Computed values

Task: estimate the DD-r2SCAN result for Ba on Hf's site next to F on O's site in monoclinic HfO2 (P21/c) (on the O site with 3 Hf neighbours at a mean 2.08 Å, net spin 1 μB at charge 0 and 0 μB at charge -1) (remark: one charge is never the lowest (negative U); the host also self-traps holes; such values missed their lab check).
Answer: vertical emission energy for radiative hole capture at charge state -1 0.52 eV and vertical absorption energy for exciting a valence band electron to the defect at charge 0 3.53 eV

Q: What does DFT-r2SCAN give for interstitial W in alpha-Al2O3 (R-3c) (net spin 1 μB at charge +3 and 2 μB at charge +2, in a metastable form at charge +3) (remark: one charge is never the lowest (negative U); the same atoms are lower as another defect; such energies were too low in their lab check)?
A: The vertical emission energy for radiative capture of an electron by the defect in charge state +3 is 3.68 eV, the vertical electron photoionization energy of the defect in charge state +2 is 5.88 eV, the vertical emission energy for radiative hole capture at charge state +2 is 1.27 eV and the vertical absorption energy for exciting a valence band electron to the defect at charge +3 is 3.47 eV.

Q: What does DD-r2SCAN give for H in an interstitial position (H_i) in cubic red copper oxide (Pn-3m, #224) (total spin moment of 1 μB in the 0 charge state and 0 μB in the -1 charge state, with a metastable structure in the -1 charge state) (remark: such values missed their lab check)?
A: The vertical emission energy for radiative capture of an electron by the defect in charge state 0 is 0.26 eV, the vertical electron photoionization energy of the defect in charge state -1 is 0.56 eV, the vertical emission energy for radiative hole capture at charge state -1 is 1.59 eV and the vertical absorption energy for exciting a valence band electron to the defect at charge 0 is 1.88 eV.

Q: What does DFT-HSE06 give for a Zn–vacancy defect pair (ZnAl–VAl) in 2H-aluminium nitride (overall spin moment 3 μB when the defect charge is +1, 2 μB when it is 0) (remark: the same atoms are lower as another defect; the spin is unsure; may be a broken-symmetry spin state; such energies were too low in their lab check)?
A: The vertical emission energy for radiative capture of an electron by the defect in charge state +1 is 4.34 eV and the vertical absorption energy for exciting a valence band electron to the defect at charge +1 is 1.25 eV.

Task: estimate the DD-r2SCAN result for W on C's site in C (Fd-3m) (net spin 1 μB at charge +1 and 2 μB at charge 0) (remark: such values missed their lab check).
Answer: vertical emission energy for radiative capture of an electron by the defect in charge state +1 4.23 eV, vertical electron photoionization energy of the defect in charge state 0 4.38 eV, vertical emission energy for radiative hole capture at charge state 0 1.21 eV and vertical absorption energy for exciting a valence band electron to the defect at charge +1 1.36 eV

Q: What does DFT-HSE06 give for a Ga–H defect pair (Ga_As–H_i) in ZB gallium monoarsenide (overall spin moment 1 μB when the defect charge is 0, 0 μB when it is -1) (remark: such energies were too low in their lab check)?
A: The vertical emission energy for radiative capture of an electron by the defect in charge state 0 is 0.62 eV, the vertical electron photoionization energy of the defect in charge state -1 is 1.08 eV, the vertical emission energy for radiative hole capture at charge state -1 is 0.27 eV and the vertical absorption energy for exciting a valence band electron to the defect at charge 0 is 0.73 eV.

Task: estimate the HISS result for Ru on Si's site in 3C-SiC (F-43m) (net spin 1 μB at charge +1 and 0 μB at charge 0) (remark: such values missed their lab check).
Answer: vertical emission energy for radiative capture of an electron by the defect in charge state +1 1.52 eV, vertical electron photoionization energy of the defect in charge state 0 2.02 eV, vertical emission energy for radiative hole capture at charge state 0 0.74 eV and vertical absorption energy for exciting a valence band electron to the defect at charge +1 1.23 eV

Q: What does DD-r2SCAN give for As at the O position (AsO) in monoclinic zirconium(IV) oxide (O sublattice position coordinated by 3 Zr atoms, mean separation 2.09 Å, total spin magnetization 1 μB (charge state 0), 0 μB (charge state -1)) (remark: it has rearranged away from the named sites; one charge is never the lowest (negative U); the host also self-traps holes; such values missed their lab check)?
A: The vertical emission energy for radiative hole capture at charge state -1 is 2.87 eV and the vertical absorption energy for exciting a valence band electron to the defect at charge 0 is 4.69 eV.